At the HISS level, a Ge dangling bond (backed by three O) with added H near the interface of nitrided GeO2 on Ge(001) (5.1 Å deep in a-GeO₂, measured from interface 1) (remark: one site in one model; a lower structure may be missing; not checked against measurements) shows a binding energy E_b referenced to an isolated H atom, positive for a bound state, with the defect charge unchanged at 0 of 3.72 eV, an E_b vs. free H atom (E_F at Ge midgap, positive if bound) of 3.72 eV and an E_bind (isolated H atom reference, E_F = E_CBM(Ge), > 0 if bound) of 3.49 eV.
According to PBEsol, a 4-atom Rh cluster on a free monolayer of MoS2, with one top S in 16 missing (lowest form found, unreacted with the surface) (remark: the same calculation in r2SCAN+rVV10 missed its lab check; rests on an intact structure that is metastable against reacting with the surface) has an excess energy per atom relative to the bulk metal of 1.56 eV and a binding energy per atom relative to free atoms (positive = bound) of 5.11 eV.